First-principles data

crystal  space group  system  method  result
GeSiO4  Cmmm  +2% biaxial strain in the (001) plane, other dimensions held  DFT (PBEsol)  mean NN distance 1.836 Å; min. O–1NN distance 1.812 Å; distance from oxygen to the furthest atom in its first coordination sphere 1.979 Å
MgPbO2  P4mm  on the lattice of MgSnO2  rev-vdW-DF2  mean NN distance 2.122 Å; ⟨d⟩ from the Pb site to its 4 NNs 2.320 Å